trigonal Zr₃S₅Te (space group P3m1) by rVV10 -> density of states within about 0.2 eV of the Fermi level 0.244 states/eV per atom
cubic IrRhZnGa (space group F4̄3m), -3% biaxial strain in the (110) plane by r2SCAN+SOC -> density of states within about 0.2 eV of the Fermi level 0.234 states/eV per atom, mean Fermi velocity 9.133 10⁵ m/s, energy relative to the unstrained cell 34.03 meV/atom, mean in-plane stress, positive in tension -14.47 GPa